Simulation summary

Calculations on the pre-reaction complex of the gas-phase protolysis Ti(OH)3Br + H2O → Ti(OH)4 + HBr (multiplicity = 1) with ωB97X-D3(BJ) yield a Ti-Br internuclear distance for the bond broken in going from reactants to products of 2.43 angstrom, a Mayer bond order (MBO) of the Ti–Br bond cleaved during the reaction of 0.89, a H-O internuclear distance for the bond broken in going from reactants to products of 0.97 angstrom, a Mayer bond order (MBO) of the H–O bond cleaved during the reaction of 0.95, a r(Ti–O) for the bond made in the reaction of 2.39 angstrom and a Mayer bond order for the titanium–oxygen bond established in the course of the reaction of 0.30.